Task: estimate the LDA result for chalcopyrite Sb2SiZn.
Answer: directional harmonic mean hole mass ⟨1/m_h*⟩⁻¹ 0.070 m₀

Task: estimate the LDA result for CsTlTe (P3m1).
Answer: directional harmonic mean hole mass ⟨1/m_h*⟩⁻¹ 1.079 m₀, Voigt–Reuss–Hill shear modulus 6.78 GPa, Young's modulus E in the Hill approximation 18.26 GPa, single-crystal elastic constant C11 31.79 GPa and single-crystal elastic constant C12 12.29 GPa

Q: What does rSCAN give for Zn3SSeTe (Imm2)?
A: The directional harmonic mean hole mass ⟨1/m_h*⟩⁻¹ is 0.290 m₀.

Task: estimate the r²SCAN+D4 result for Ga2Te3Se2 (C2/m).
Answer: directional harmonic mean hole mass ⟨1/m_h*⟩⁻¹ 0.538 m₀

Q: What does r²SCAN+D3(BJ) give for HgVO3 (P-1) (remark: doubtful)?
A: The directional harmonic mean hole mass ⟨1/m_h*⟩⁻¹ is 0.963 m₀.

Q: What does r²SCAN+rVV10 give for CoI3 (C2/m, monoclinic) (remark: doubtful)?
A: The directional harmonic mean hole mass ⟨1/m_h*⟩⁻¹ is 1.284 m₀.

Q: What does r²SCAN give for AgBr4HgLi (I-4, tetragonal)?
A: The directional harmonic mean hole mass ⟨1/m_h*⟩⁻¹ is 0.931 m₀, the Voigt–Reuss–Hill shear modulus is 4.04 GPa, the Young's modulus E in the Hill approximation is 11.05 GPa, the single-crystal elastic constant C11 is 17.53 GPa, the single-crystal elastic constant C12 is 12.50 GPa and the single-crystal elastic constant C13 is 12.50 GPa.

Task: estimate the LDA result for AgI4Li2Na (I-42m, tetragonal).
Answer: directional harmonic mean hole mass ⟨1/m_h*⟩⁻¹ 0.943 m₀

Q: What does HSE06 give for Br4ClCs2GeI (I4mm, tetragonal)?
A: The directional harmonic mean hole mass ⟨1/m_h*⟩⁻¹ is 1.077 m₀ and the ΔE_mix vs. I4mm Cs2GeCl5I and I4mm Cs2GeBr5I is 1.035 meV atom⁻¹.

Q: What does PBEsol give for Mg2O8Si3 (C2/m, monoclinic)?
A: The directional harmonic mean hole mass ⟨1/m_h*⟩⁻¹ is 2.887 m₀, the Voigt–Reuss–Hill shear modulus is 82.75 GPa, the Young's modulus E in the Hill approximation is 215.8 GPa, the VRH Poisson's ratio is 0.304 and the longitudinal wave speed c_L in a polycrystal is 8.957 km s⁻¹.

Q: What does r²SCAN give for Ba2OPSbZn2 (P1, triclinic)?
A: The directional harmonic mean hole mass ⟨1/m_h*⟩⁻¹ is 0.279 m₀.

Task: estimate the r²SCAN result for AgSScSe2Sr (Cmcm, orthorhombic).
Answer: directional harmonic mean hole mass ⟨1/m_h*⟩⁻¹ 0.448 m₀, Voigt–Reuss–Hill shear modulus 30.22 GPa, Young's modulus E in the Hill approximation 77.02 GPa, VRH Poisson's ratio 0.274, longitudinal wave speed c_L in a polycrystal 4.342 km s⁻¹ and aggregate shear-wave velocity V_S 2.421 km s⁻¹

Q: What does HLE16 give for In2O6SiSn (P31m, trigonal)?
A: The directional harmonic mean hole mass ⟨1/m_h*⟩⁻¹ is 1.210 m₀ and the median of the energy distribution of optical transitions is 8.086 eV.

Task: estimate the MS0 result for Mg5Se4Te (I-4m2).
Answer: directional harmonic mean hole mass ⟨1/m_h*⟩⁻¹ 0.748 m₀

Q: What does PBEsol give for AgCl5Na4 (R-3m, rhombohedral)?
A: The directional harmonic mean hole mass ⟨1/m_h*⟩⁻¹ is 1.947 m₀, the Voigt–Reuss–Hill shear modulus is 13.39 GPa, the Young's modulus E in the Hill approximation is 35.00 GPa, the single-crystal elastic constant C11 is 47.92 GPa and the single-crystal elastic constant C12 is 20.51 GPa.

Task: estimate the HSE06 result for AgAl4Au3S2Te6 (P1, triclinic).
Answer: directional harmonic mean hole mass ⟨1/m_h*⟩⁻¹ 0.373 m₀